Task: estimate the r2SCAN result for LaRhPdSnAs (P4/nmm).
Answer: N(E_F) including spin-orbit coupling 0.47 per eV per atom

Q: What does r2SCAN give for ordered Hf0.5Zr1.5GeC (P3m1)?
A: The N(E_F) including spin-orbit coupling is 0.38 per eV per atom.

Task: estimate the r2SCAN+rVV10 result for MnSe6Ta2 (C2/m).
Answer: N(E_F) including spin-orbit coupling 0.41 per eV per atom

Q: What does r2SCAN+rVV10 give for AsBrPo (P3m1)?
A: The N(E_F) including spin-orbit coupling is 0.00 per eV per atom.

Q: What does r2SCAN+rVV10 give for HfNa2Se4Sn (P2/m)?
A: The N(E_F) including spin-orbit coupling is 0.04 per eV per atom.

Task: estimate the r2SCAN result for Al3AuHf3Pd2 (P-62m).
Answer: N(E_F) including spin-orbit coupling 0.45 per eV per atom

Task: estimate the r2SCAN result for AgBa2PtZn (P2_1/m).
Answer: N(E_F) including spin-orbit coupling 0.64 per eV per atom

Q: What does r2SCAN give for NbInSb (Fddd)?
A: The N(E_F) including spin-orbit coupling is 0.48 per eV per atom.

Task: estimate the r2SCAN result for Cr6Ga6Hf (Imm2).
Answer: N(E_F) including spin-orbit coupling 0.44 per eV per atom

Task: estimate the r2SCAN result for MnPd3Pt4 (I4/mmm).
Answer: N(E_F) including spin-orbit coupling 0.99 per eV per atom

Task: estimate the r2SCAN result for Lu6Ni2Sn (Immm).
Answer: N(E_F) including spin-orbit coupling 0.65 per eV per atom

Task: estimate the r2SCAN result for Au7Ba2Ga2 (C2/m).
Answer: N(E_F) including spin-orbit coupling 0.32 per eV per atom